orthorhombic GeSc₂STe₃ (Imm2, No. 44); PBE; mean atomic volume 27.8 Å3/atom
tetragonal MgScSe₂I (I4̄m2, No. 119), sheared by +0.75% between the [001] and [100] axes; HSE06; calculated band-gap energy 2.68 eV
SnPtS₂Se₂, freestanding sheet; LDA (remark: doubtful: it includes the strain energy of another functional's geometry); formation enthalpy -0.41 eV atom⁻¹
cubic indium phosphide (F4̄3m, No. 216), +2% strain along [111], no Poisson relaxation; WC; m_e* 0.03 m_e; vs measured: unstrained InP (zincblende, F-43m): electron mass = 0.075 m_e (298 K)
rhombohedral TaWCo₃Cu (R3m, No. 160); MACE-MPA-0 (machine-learned potential); mean atomic volume 12.6 Å3/atom
ZrTiSe4 (P-4m2), at 0.5 GPa; PBE (remark: doubtful: the gap is so narrow that the bands may be crossed or inverted); calculated direct gap E_g,dir 0.100 eV
tetragonal LaLuAl₂O₆ (I4̄2m, No. 121); PBE; m_e* 0.75 m_e
L12 La3In (Pm-3m), -1% biaxial strain in the (110) plane; MACE-MPA-0 (machine-learned potential); wavenumber of the lowest-lying optical phonon at the Brillouin zone centre (negative if imaginary) 39.61 1/cm
Mn4C2AsCl (P-6m2); r2SCAN; mean atomic volume 12.2 Å3/atom
YGa5N6 (P-3m1); LDA (remark: doubtful); m_h* (harmonic average over directions) 1.002 m_e
τ-Nb₂Ni₂₁B₆; PBE; magnetic moment per atom 0.00 μ_B/atom
trigonal Al₆PAs₅ (P3m1, No. 156); PBEsol (remark: without LO-TO splitting); highest-frequency Γ mode without LO–TO splitting 436 1/cm
tetragonal Sn₅MgO₆ (P4mm, No. 99), (001) plane strained biaxially by +2.25%; rev-vdW-DF2; m_e* 0.39 m_e
monoclinic Sc₂GaN₃ (Cm, No. 8); PET-OMAD-S (machine-learned potential); mean atomic volume 12.5 Å3/atom
hexagonal Fe₂SeTe (P6̄m2, No. 187), +3% strain applied along the [11̄00] axis; r2SCAN; calculated band-gap energy 0.00 eV
hexagonal MgAl₂SiO₆ (P6̄m2, No. 187), at 3 GPa; RPBE; calculated direct gap E_g,dir 1.710 eV